{"compound": "a vacancy of S in free-standing monolayer 2H-WS2", "method": "hybrid DFT (HSE06)", "remark": "not checked against measurements", "q = 0 formation energy w.r.t. α-S [eV]": 3.06, "defect formation energy in the neutral charge state, W-rich limit [eV]": 1.68, "defect formation energy in the neutral charge state, S-rich limit [eV]": 3.06}
{"compound": "an extra Y atom in amorphous Ta36Si14N50", "system": "relaxed from the largest voids, mean over sites", "method": "RPBE on r2SCAN geometries", "remark": "not checked against measurements; a learned potential made the glass; the glass settled further at some sites", "E_sol vs. bulk Y [eV]": -1.72}